First-principles data

| Crystal | Symmetry | Functional | Remark | Effective mass of electrons [m_e] |
|---|---|---|---|---|
| ordered InSe0.5S0.5 | P2/m | HSE06 | doubtful | 0.30 |
| TiSi2C3 | P3m1 | PBEsol | doubtful | 0.82 |